- Ba1 O6 Se1 Sr1 Zn1 (space group F-43m, No. 216): LAK (remark: doubtful) orientationally averaged effective hole mass (harmonic average) 1.255 mₑ
- LaHCl2 (space group R3m): r2SCAN+D3(BJ)-ATM+SOC (remark: doubtful) orientationally averaged effective hole mass (harmonic average) 2.089 mₑ
- In1 Sb1 Se3 (space group Cmc2<sub>1</sub>, No. 36): SCAN orientationally averaged effective hole mass (harmonic average) 0.428 mₑ
- Cl6 Ge1 Li2 Pb1 (space group R3, No. 146): vdW-DF3-opt2 orientationally averaged effective hole mass (harmonic average) 4.275 mₑ
- Nb2Mo2O11 (space group R-3m), sheet, 2 layers: MS2 (remark: doubtful) orientationally averaged effective hole mass (harmonic average) 1.512 mₑ
- Li3AgF4 (space group Pm-3m): WC (remark: doubtful) orientationally averaged effective hole mass (harmonic average) 0.992 mₑ
- yttrium bismuth oxide (YBiO<sub>4</sub>) (space group C2/c, No. 15): DFT-r2SCAN orientationally averaged effective hole mass (harmonic average) 3.309 mₑ
- ordered CdSe<sub>0.8</sub>Te<sub>0.2</sub> (space group I-4, No. 82): DFT (LDA) orientationally averaged effective hole mass (harmonic average) 0.087 mₑ
- sodium cadmium indium sulfide (NaCd<sub>2</sub>InS<sub>4</sub>) (space group I-42m, No. 121): DFT (LDA) orientationally averaged effective hole mass (harmonic average) 0.393 mₑ
- Ag2 Ge1 S4 Sr1 (space group I222, No. 23): optB88-vdW orientationally averaged effective hole mass (harmonic average) 0.438 mₑ
- ordered GeSe<sub>0.5</sub>Te<sub>0.5</sub> (space group R3m, No. 160): rev-vdW-DF2 (remark: doubtful: the gap is so narrow that the bands may be inverted) orientationally averaged effective hole mass (harmonic average) 0.301 mₑ
- strontium magnesium pyrophosphate (space group C2, No. 5): DFT-PBEsol (remark: doubtful) orientationally averaged effective hole mass (harmonic average) 3.219 mₑ
- Ca3 Ga3 Hf2 Ir3 Ti1 (space group Imm2, No. 44): DFT-PBEsol (remark: doubtful) orientationally averaged effective hole mass (harmonic average) 0.711 mₑ
- γ-palladium chloride (space group P2<sub>1</sub>/c, No. 14), free-standing 2D crystal, 1 ML: r2SCAN+rVV10 orientationally averaged effective hole mass (harmonic average) 1.288 mₑ
- PbMn2Br6 (space group C2/m), sheet, 1 layer: TASK (remark: doubtful) orientationally averaged effective hole mass (harmonic average) 0.996 mₑ
- lanthanum bismuth oxide (LaBiO<sub>3</sub>) (space group P2<sub>1</sub>/c, No. 14): TASK (remark: doubtful) orientationally averaged effective hole mass (harmonic average) 2.572 mₑ
- lanthanum lead oxide (La<sub>2</sub>PbO<sub>5</sub>) (space group Pbam, No. 55): DFT-r2SCAN (remark: doubtful) orientationally averaged effective hole mass (harmonic average) 1.843 mₑ
- Ag3 Na1 S2 Se2 Zr1 (space group Cmm2, No. 35): BLYP orientationally averaged effective hole mass (harmonic average) 0.776 mₑ, Voigt–Reuss–Hill shear modulus 11.83 GPa, isotropic Young's modulus in the Voigt–Reuss–Hill (VRH) scheme 30.56 GPa, Γ-point frequency of the computational cell's topmost phonon branch 335.1 cm-1, isotropic Poisson ratio (VRH) 0.292, longitudinal sound velocity v<sub>l</sub> (polycrystalline) 3.104 km/s
- Al2 S1 Se1 Te1 (space group Cc, No. 9): DFT-PBEsol (remark: doubtful) orientationally averaged effective hole mass (harmonic average) 1.768 mₑ
- Be4 C3 N8 Si1 (space group C2, No. 5): DFT-HSE06 orientationally averaged effective hole mass (harmonic average) 0.654 mₑ, formation energy referenced to the I-42d phases of BeCN<sub>2</sub> and BeSiN<sub>2</sub> 76.11 meV/atom
- SnGeO3 (space group P21/c), sheet, 2 layers: r2SCAN+rVV10 orientationally averaged effective hole mass (harmonic average) 1.069 mₑ
- Lu1 O2 P2 Y1 Zn2 (space group P2/m, No. 10): DFT-PBEsol orientationally averaged effective hole mass (harmonic average) 0.340 mₑ, formation energy referenced to the R-3m phases of LuZnPO and YZnPO 0.455 meV/atom
- Al2 As1 Ga4 Sb5 (space group C2, No. 5): DFT-r2SCAN orientationally averaged effective hole mass (harmonic average) 0.128 mₑ
- cesium lithium titanium telluride (Cs<sub>2</sub>Li<sub>2</sub>TiTe<sub>4</sub>) (space group P2, No. 3): DFT-r2SCAN orientationally averaged effective hole mass (harmonic average) 0.677 mₑ
- Cr2Ga2Se5S (space group Cm): vdW-DF2 orientationally averaged effective hole mass (harmonic average) 0.601 mₑ, highest spin moment of any atom 2.967 Bohr magnetons, formation energy referenced to the Cmc21 phases of CrGaSe<sub>3</sub> and CrGaS<sub>3</sub> 5.523 meV/atom
- MgCdHg3Te5 (space group Imm2): DFT-r2SCAN orientationally averaged effective hole mass (harmonic average) 0.108 mₑ
- ordered LiBa<sub>0.5</sub>Sr<sub>0.5</sub>Sb (space group P-3m1, No. 164): r2SCAN+D3(BJ)-ATM orientationally averaged effective hole mass (harmonic average) 0.229 mₑ
- CaMgSe2 (space group Amm2): DFT-r2SCAN orientationally averaged effective hole mass (harmonic average) 0.449 mₑ
- ordered In<sub>0.5</sub>Al<sub>0.25</sub>Ga<sub>0.25</sub>Se<sub>0.75</sub>Te<sub>0.25</sub> (space group Pm, No. 6): r2SCAN+D3(BJ) orientationally averaged effective hole mass (harmonic average) 0.320 mₑ, Voigt–Reuss–Hill shear modulus 16.08 GPa, isotropic Young's modulus in the Voigt–Reuss–Hill (VRH) scheme 40.06 GPa, formation energy referenced to the Pm phases of In<sub>2</sub>Ga<sub>2</sub>Se<sub>3</sub>Te and In<sub>2</sub>Al<sub>2</sub>Se<sub>3</sub>Te -3.888 meV/atom, isotropic Poisson ratio (VRH) 0.245
- As4 Ba3 Ca3 P2 (space group R32, No. 155): HSE12 orientationally averaged effective hole mass (harmonic average) 0.661 mₑ, formation energy referenced to the P-6m2 phases of BaCaAs<sub>2</sub> and BaCaP<sub>2</sub> 8.467 meV/atom
- nickel dioxide (space group R-3m, No. 166), free-standing 2D crystal, 3L: TASK orientationally averaged effective hole mass (harmonic average) 3.344 mₑ
- lanthanum yttrium nitride (LaY<sub>5</sub>N<sub>6</sub>) (space group C2/m, No. 12): DFT-r2SCAN orientationally averaged effective hole mass (harmonic average) 0.423 mₑ, Voigt–Reuss–Hill shear modulus 112.8 GPa, isotropic Young's modulus in the Voigt–Reuss–Hill (VRH) scheme 274.3 GPa, isotropic Poisson ratio (VRH) 0.215, longitudinal sound velocity v<sub>l</sub> (polycrystalline) 7.185 km/s, transverse elastic wave velocity in the polycrystal 4.328 km/s